Computed values

amorphous SiO₂ surface at a coverage of 4.1 OH per nm², surface Si atom (bonded to 4 O, and to O of the adsorbate; 1.4 Å below the adsorbate-free surface's top heavy atom) beside intact adsorbed Ti(OMe)4, surface concentration Γ = 0.69 nm⁻² by r2SCAN+rVV10 (remark: one small patch, and a learned potential made the glass; the surface is metastable, as it has a lower form) → smallest bonded Si–O distance 1.65 Å, longest Si–O bond 1.93 Å, substrate–adsorbate bond distance d(Si–O) 1.71 Å